{"formula": "Br3InSn", "sg": "Pnma, No. 62", "xc": "PBEsol", "hole mass (harmonic mean over directions) [m_e]": 0.711}
{"formula": "F2OSn2", "sg": "C2/m, No. 12", "case": "+0.8% biaxial strain in the (100) plane", "xc": "rev-vdW-DF2", "remark": "doubtful: the cell may not be fully relaxed", "energy relative to the unstrained cell [meV/atom]": 0.023, "mean in-plane stress, positive in tension [GPa]": 0.341}
{"formula": "Fe4HfTi", "sg": "P-3m1, No. 164", "xc": "PBE", "lattice constant a [Å]": 4.865, "lattice constant c [Å]": 7.885}
{"formula": "CrTi6C4Al", "sg": "P-6m2", "case": "+1% biaxial strain in the (0001) plane", "xc": "PBEsol", "net magnetic moment [μB/atom]": 0.19}